First-principles data

Formula, Symmetry, Case, Method, Remark, Result, experiment
WAs, "P63mc, no. 186", "(10-10) facet, 5.2 Å thick film", revPBE, doubtful: it includes the strain energy of another functional's geometry, surface formation energy 0.5 J m⁻², -
ordered Hf0.5Zr0.5O2, "Pmmn, no. 59", "(100) facet, 7.1 Å thick film", rev-vdW-DF2, doubtful: it includes the strain energy of another functional's geometry, surface formation energy 1.4 J m⁻², -
LiBiSn2O6, "R3, no. 146", "substitutional lead on the bismuth site, sublattice concentration 1/4", GGA-PBE, -, total spin moment ms of the cell 0.999 μ_B; largest on-site spin moment 0.200 μ_B, -
ZrOs2, "P63/mmc, no. 194", "substitutional tungsten on the zirconium site, sublattice concentration 1/12", r²SCAN, -, lattice parameter a 5.185 Å; cell parameter along the c axis 8.560 Å; mean dopant-site bond length (CN = 16) 3.045 Å; lattice volume change on a per-atom basis -0.761 %, -
B20 CoSi, "P213, no. 198", "(001) facet, 8.8 Å thick film", PW91, doubtful: it includes the strain energy of another functional's geometry, surface formation energy 1.8 J m⁻², -
TiMoRh3Co3, "P4mm, no. 99", -, r²SCAN, -, density of states N(E) averaged over approximately EF ± 0.4 eV 0.766 states/eV per atom, -
ZrWN2, "P-6, no. 174", -, r²SCAN, -, calculated band gap Eg 0.0 eV, -
Ir4C, "Pm-3m, no. 221", -, optB88-vdW, -, calculated band gap Eg 0.0 eV, -
Ga2GeSiO7, "Cm, no. 8", "(010) facet, 4.1 Å thick film", HSE06@PBE, -, calculated smallest direct gap 3.471 eV, -
TiMoS4, "P-6m2, no. 187", "substitutional phosphorus on the sulfur site (next to 3 Ti), sublattice concentration 1/16", GFN1-xTB (tight binding), doubtful: it relaxed to a cell whose proportions differ from the given one's by over 8%, density of states N(E) averaged over approximately EF ± 0.4 eV 0.341 states/eV per atom, -
4H-ZnS, -, -, HSE06@PBE, -, calculated smallest direct gap 3.200 eV, band gap 3.85 eV (4H)
ordered Pd3PtGe0.5Si3.5, "Pm, no. 6", -, PET-MAD-S 1.6 (machine-learned potential), -, Voigt–Reuss–Hill shear modulus 68.87 GPa; isotropic Young's modulus in the Voigt–Reuss–Hill (VRH) scheme 179.7 GPa; highest zone-center phonon frequency of the computed cell 386.5 cm^-1; enthalpy of mixing ΔH_mix from the Pm end members Pt8GeSi7 and Pd8GeSi7 -15.97 meV atom⁻¹, -
ordered Ta0.5Nb0.5P, "Imm2, no. 44", "neutral niobium-on-phosphorus antisite (next to 2 Nb and 4 Ta), 36-atom simulation cell, with respect to the elemental phases", SevenNet-0 (machine-learned potential), -, energy of formation 3.8 eV, -
TiSi3C4, "Pmm2, no. 25", "neutral silicon vacancy (site 2 of 2), 32-atom supercell", GGA-PBEsol, -, calculated HOMO-LUMO energy gap ΔEHL 0.092 eV, -
ordered Al0.3In0.5Ga0.2As0.4Sb0.6, "Pm, no. 6", -, PET-MAD-S 1.6 (machine-learned potential), -, longitudinal sound speed in the polycrystalline material 4.073 km/s; polycrystalline transverse sound velocity 2.242 km/s; Debye temperature from elastic wave velocities 241.2 K, -
ordered Cd0.5Zn0.5O, "Pmn21, no. 31", -, HSE03, -, calculated band gap Eg 1.4 eV, -